DFT results

With MS2, we obtain for La2Zn2GeSn (P-6m2) (remark: doubtful: it includes the strain energy of another functional's geometry) an E_form of -0.7 eV per atom.
With PET-OMat-S (machine-learned potential), we obtain for MgCu2In2S5 (Cm) an E_form of -0.7 eV per atom.
Calculations on tetragonal Ag2ZnSe4 (#88) with PBEsol yield an E_form of 0.0 eV per atom.
Calculations on tetragonal Mg3Si2 (#127) with PET-OMat-S (machine-learned potential) yield an E_form of -0.1 eV per atom.
With PET-OMAD-S+D3(BJ) (machine-learned potential), we obtain for orthorhombic In6P2As3Sb (#25) an E_form of -0.1 eV per atom.
Calculations on tetragonal TiZr2Ru (#139) with GAM yield an E_form of -0.2 eV per atom.
Calculations on TiCuSi2 (P4/nmm) with BLYP (remark: doubtful: it includes the strain energy of another functional's geometry) yield an E_form of -0.2 eV per atom.
With HSE06, we obtain for tetragonal CdInGaTe4 (#82) an E_form of -0.5 eV per atom.
Calculations on monoclinic Ba2Cu2HfSeS4 (#12) with WC (remark: doubtful: it includes the strain energy of another functional's geometry) yield an E_form of -1.5 eV per atom.
With r2SCAN, we obtain for monoclinic LaNbS4 (#13) an E_form of -1.7 eV per atom.
With HSE06, we obtain for hexagonal Pt3Cd (#187) (remark: doubtful: it includes the strain energy of another functional's geometry) an E_form of -0.1 eV per atom.
With r²SCAN-L, we obtain for orthorhombic Ge2Si (#74) (remark: doubtful: it includes the strain energy of another functional's geometry) an E_form of 0.0 eV per atom.